Simulation summary

compound	symmetry	theory	plasma frequency [eV]	rms Fermi velocity [×10⁵ m/s]	resistivity times mean free path [×10⁻¹⁶ Ω m²]	lowest plasma frequency [eV]	highest plasma frequency [eV]	resistivity times mean free path along best axis [×10⁻¹⁶ Ω m²]
monoclinic La4RhIrSe2	#10	r²SCAN+rVV10	3.54	4.58	19.0	3.47	3.65	16.3